{"compound": "RbHS (rubidium hydrosulfide)", "space_group": "Cmcm", "system": "neutral native H interstitial, 24-atom cell, from the pure elements", "method": "SevenNet-0+D3(BJ) (machine-learned potential)", "formation energy [eV]": 1.05}
{"compound": "ScAuIn5", "space_group": "P4/mmm", "system": "neutral In vacancy (12-fold site), 28-atom cell, from the pure elements", "method": "mBEEF", "remark": "doubtful: it includes the strain energy of another functional's geometry", "formation energy [eV]": 0.17}
{"compound": "NiZnAs", "space_group": "F-43m", "system": "neutral As vacancy, 24-atom cell, from the pure elements", "method": "MACE-MPA-0 (machine-learned potential)", "formation energy [eV]": 2.06}
{"compound": "Co1 La2 N1 Ni1", "space_group": "P4/mmm", "system": "neutral H interstitial defect, 30-atom cell, from the pure elements", "method": "MACE-MPA-0 (machine-learned potential)", "formation energy [eV]": -0.70}
{"compound": "Ca5TaN4F2", "space_group": "Amm2", "system": "neutral N vacancy (5-fold site), 36-atom cell, from the pure elements", "method": "HSE", "remark": "doubtful: it includes the strain energy of another functional's geometry", "formation energy [eV]": 2.95}
{"compound": "Sb3 Sc1 Se4 Te2", "space_group": "P1", "system": "neutral Te monovacancy (site 1 of 2), 30-atom cell, from the pure elements", "method": "r2SCAN+D3(BJ)", "formation energy [eV]": 1.54}
{"compound": "Ag2 Cu3 Ni1 Sn2", "space_group": "Pmm2", "system": "neutral antisite Ni on the Cu sublattice (next to 4 Ag, 4 Cu and 4 Sn), 32-atom cell, from the pure elements", "method": "r²SCAN", "formation energy [eV]": -0.11}
{"compound": "Ag1 Ca2 Ge3 Zn4", "space_group": "P-4m2", "system": "neutral antisite Ag on the Zn sublattice (site 3 of 3), 30-atom cell, from the pure elements", "method": "LDA", "remark": "doubtful: it includes the strain energy of another functional's geometry", "formation energy [eV]": 0.19}
{"compound": "Ag4 Ba1 Mg6", "space_group": "P-6m2", "system": "neutral antisite Ag on the Mg sublattice (12-fold site), 33-atom cell, from the pure elements", "method": "N12", "remark": "doubtful: it includes the strain energy of another functional's geometry", "formation energy [eV]": 0.12}
{"compound": "Ag2 Ca1 Cu9", "space_group": "C2/m", "system": "neutral antisite Ag on the Cu sublattice (site 1 of 3), 36-atom cell, from the pure elements", "method": "r2SCAN+SOC", "remark": "doubtful: it includes the strain energy of another functional's geometry", "formation energy [eV]": 0.42}
{"compound": "Ag1 In5 Mg4", "space_group": "P4/mmm", "system": "neutral antisite Mg on the In sublattice (site 1 of 3), 40-atom cell, from the pure elements", "method": "r2SCAN+D3(BJ)-ATM", "remark": "doubtful: it includes the strain energy of another functional's geometry", "formation energy [eV]": 0.23}
{"compound": "In5 Mg1 Se8", "space_group": "I-4m2", "system": "neutral native Se interstitial, 28-atom cell, from the pure elements", "method": "PET-OMAD-S (machine-learned potential)", "formation energy [eV]": 1.04}